amorphous gallium-zinc oxide (1:2 Ga:Zn), Zn atom (bonded to 4 O; to 5 O without the defect; 2.26 Å from the defect) at an O vacancy (charge +2; the missing O was bonded to 1 Ga and 3 Zn; nearest metals Ga at 1.8 Å, Zn at 2.2 Å, Zn at 2.3 Å, Zn at 2.3 Å and Zn at 3.1 Å) by r²SCAN (remark: such values missed their lab check; a learned potential made the glass) => nuclear quadrupole coupling constant C_Q of ⁶⁷Zn 32.9 MHz, electric field gradient asymmetry parameter 0.14
amorphous gallium-zinc oxide (1:1 Ga:Zn), Zn atom (bonded to 4 O; 2.51 Å from the defect) at interstitial H (charge -1; as a hydroxyl; nearest metals Zn at 2.4 Å, Zn at 2.5 Å, Ga at 2.6 Å, Zn at 2.7 Å and Ga at 2.9 Å) by HSE06 on r²SCAN geometries (remark: such values missed their lab check; a learned potential made the glass; metals trap two of the electrons) => nuclear quadrupole coupling constant C_Q of ⁶⁷Zn 25.0 MHz
a-In–Ga–Zn–O with cation ratio In:Ga:Zn = 5:1:3, Zn atom (bonded to 5 O; 3.87 Å from the defect) at an O vacancy holding one H (charge +1; as H on metal; the missing O was bonded to 2 In and 2 Zn; nearest metals Zn at 1.8 Å, In at 2.2 Å, In at 2.2 Å, Zn at 2.9 Å and Zn at 3.5 Å) by LAK on r²SCAN geometries (remark: such values missed their lab check; a learned potential made the glass) => nuclear quadrupole coupling constant C_Q of ⁶⁷Zn 17.9 MHz
a-In–Ga–Zn–O with cation ratio In:Ga:Zn = 1:3:6, Zn atom (bonded to 3 O; 2.49 Å from the defect) at interstitial H (charge -1; as a hydroxyl; nearest metals Zn at 2.3 Å, Zn at 2.5 Å, Ga at 2.6 Å, Ga at 2.6 Å and Zn at 2.7 Å) by HSE06 on r²SCAN geometries (remark: such values missed their lab check; a learned potential made the glass; it may ionize in a larger cell; metals trap two of the electrons, and in HSE06 such forms are almost never as stable as charge +1) => nuclear quadrupole coupling constant C_Q of ⁶⁷Zn -31.8 MHz
amorphous Ga-Zn oxide (Ga:Zn = 1:5), Zn atom (with a share of the trapped electrons; neighbours O at 1.99, 2.02 and 2.31 Å; nearest metal Zn at 2.42 Å; 3.27 Å from the defect) at interstitial H (charge -1; as a hydroxyl; nearest metals Zn at 2.5 Å, Zn at 2.5 Å, Zn at 3.3 Å, Zn at 3.4 Å and Zn at 3.6 Å) by r²SCAN (remark: such values missed their lab check; a learned potential made the glass; it may ionize in a larger cell; metals trap two of the electrons, and in HSE06 such forms are almost never as stable as charge +1) => nuclear quadrupole coupling constant C_Q of ⁶⁷Zn 21.9 MHz, electric field gradient asymmetry parameter 0.17
a-In–Ga–Zn–O with cation ratio In:Ga:Zn = 3:2:1, Zn atom (neighbours O at 2.03, 2.05, 2.07, 2.29 and 2.31 Å; H at 1.69 Å; nearest metal Zn at 2.77 Å; 1.69 Å from the defect) at an O vacancy holding one H (charge -1; as H on metal; the missing O was bonded to 1 In, 2 Ga and 1 Zn; nearest metals Ga at 1.8 Å, In at 1.9 Å, Ga at 2.3 Å, Zn at 2.3 Å and Ga at 3.5 Å) by r²SCAN (remark: such values missed their lab check; a learned potential made the glass; metals trap two of the electrons, and in HSE06 such forms are almost never as stable as charge +1) => nuclear quadrupole coupling constant C_Q of ⁶⁷Zn -7.8 MHz, electric field gradient asymmetry parameter 0.72
amorphous indium-zinc oxide (1:2 In:Zn), Zn atom (bonded to 4 O; 3.95 Å from the defect) at an O vacancy with one H 4.2 Å away (charge -1; as H on metal; the missing O was bonded to 2 In and 2 Zn; the metals nearest to the vacant site are In at 1.6 Å, Zn at 2.0 Å, Zn at 2.5 Å, In at 3.1 Å and Zn at 3.3 Å) by LAK on r²SCAN geometries (remark: such values missed their lab check; a learned potential made the glass; it may ionize in a larger cell; metals trap two of the electrons, and in HSE06 such forms are almost never as stable as charge +1) => nuclear quadrupole coupling constant C_Q of ⁶⁷Zn 20.0 MHz
amorphous indium-zinc oxide (5:1 In:Zn), Zn atom (bonded to 4 O; 3.72 Å from the defect) at interstitial H (charge -1; as H on metal; nearest metals In at 1.9 Å, In at 1.9 Å, In at 3.2 Å, In at 3.2 Å and In at 3.5 Å) by HSE06 on r²SCAN geometries (remark: such values missed their lab check; a learned potential made the glass; usually not the lowest form at this charge; includes a lasting rearrangement of the glass; the sign means little, as η is near 1) => nuclear quadrupole coupling constant C_Q of ⁶⁷Zn -22.4 MHz
amorphous InGaZnO4, Zn atom (bonded to 4 O; 2.86 Å from the defect) at an O vacancy (charge +2; the missing O was bonded to 2 Ga and 1 Zn; nearest metals Zn at 2.1 Å, Ga at 2.4 Å, Zn at 2.9 Å, Ga at 2.9 Å and In at 3.1 Å) by LAK on r²SCAN geometries (remark: such values missed their lab check; a learned potential made the glass) => nuclear quadrupole coupling constant C_Q of ⁶⁷Zn -15.1 MHz
a-In–Ga–Zn–O with cation ratio In:Ga:Zn = 1:2:1, Zn atom (bonded to 5 O; 2.87 Å from the defect) at an O vacancy holding two H (charge +2; as one H on metal and a hydroxyl; the missing O was bonded to 2 Ga and 1 Zn; nearest metals Ga at 1.6 Å, Zn at 2.7 Å, Ga at 2.8 Å, Ga at 2.8 Å and Ga at 3.1 Å) by LAK on r²SCAN geometries (remark: such values missed their lab check; a learned potential made the glass) => nuclear quadrupole coupling constant C_Q of ⁶⁷Zn -26.9 MHz
a-In–Ga–Zn–O with cation ratio In:Ga:Zn = 2:1:3, Zn atom (bonded to 4 O; to 5 O without the defect; 3.26 Å from the defect) at interstitial H (charge -1; as H on metal; nearest metals Zn at 1.7 Å, In at 1.8 Å, Zn at 2.7 Å, Zn at 2.8 Å and Zn at 3.0 Å) by r²SCAN (remark: such values missed their lab check; a learned potential made the glass; usually not the lowest form at this charge; includes a lasting rearrangement of the glass; the sign means little, as η is near 1) => nuclear quadrupole coupling constant C_Q of ⁶⁷Zn 27.1 MHz, electric field gradient asymmetry parameter 0.95
amorphous In-Ga-Zn oxide (In:Ga:Zn = 5:1:6), Zn atom (bonded to 4 O; 3.69 Å from the defect) at an O vacancy (charge 0; the missing O was bonded to 1 In and 3 Zn; nearest metals In at 1.8 Å, Zn at 1.9 Å, Zn at 2.1 Å, Zn at 2.7 Å and Zn at 3.7 Å) by HSE06 on r²SCAN geometries (remark: such values missed their lab check; a learned potential made the glass) => nuclear quadrupole coupling constant C_Q of ⁶⁷Zn -23.1 MHz
amorphous In-Zn oxide (In:Zn = 2:1), Zn atom (bonded to 4 O; 3.60 Å from the defect) at interstitial H (charge -1; as a hydroxyl; nearest metals Zn at 2.1 Å, Zn at 2.4 Å, In at 2.7 Å, In at 2.8 Å and In at 2.9 Å) by LAK on r²SCAN geometries (remark: such values missed their lab check; a learned potential made the glass; it may ionize in a larger cell; metals trap two of the electrons, and in HSE06 such forms are almost never as stable as charge +1) => nuclear quadrupole coupling constant C_Q of ⁶⁷Zn -22.6 MHz
a-In–Ga–Zn–O with cation ratio In:Ga:Zn = 1:1:4, Zn atom (bonded to 4 O; 3.22 Å from the defect) at an O vacancy holding one H (charge -1; as H on metal; the missing O was bonded to 1 Ga and 2 Zn; nearest metals Ga at 1.6 Å, Zn at 1.7 Å, Zn at 2.3 Å, Zn at 3.1 Å and Zn at 3.2 Å) by r²SCAN (remark: such values missed their lab check; a learned potential made the glass; metals trap two of the electrons, and in HSE06 such forms are almost never as stable as charge +1; the sign means little, as η is near 1) => nuclear quadrupole coupling constant C_Q of ⁶⁷Zn 15.1 MHz, electric field gradient asymmetry parameter 0.95
a-In–Ga–Zn–O with cation ratio In:Ga:Zn = 1:4:1, Zn atom (bonded to 5 O; 3.73 Å from the defect) at an O vacancy (charge +2; the missing O was bonded to 1 In, 1 Ga and 1 Zn; nearest metals Ga at 2.4 Å, Zn at 2.6 Å, In at 2.6 Å, Ga at 2.8 Å and Ga at 2.9 Å) by LAK on r²SCAN geometries (remark: such values missed their lab check; a learned potential made the glass) => nuclear quadrupole coupling constant C_Q of ⁶⁷Zn -22.7 MHz
amorphous gallium-zinc oxide (2:1 Ga:Zn), Zn atom (bonded to 3 O; to 4 O without the defect; 1.75 Å from the defect) at an O vacancy (charge 0; the missing O was bonded to 2 Ga and 1 Zn; nearest metals Ga at 1.6 Å, Zn at 1.8 Å, Ga at 2.3 Å, Ga at 2.5 Å and Zn at 3.4 Å) by r²SCAN (remark: such values missed their lab check; a learned potential made the glass) => nuclear quadrupole coupling constant C_Q of ⁶⁷Zn 11.9 MHz, electric field gradient asymmetry parameter 0.39